Calculated properties

InCuSc<sub>2</sub>O<sub>4</sub> (space group P-6m2) / LDA / energy of formation: -2.70 eV per atom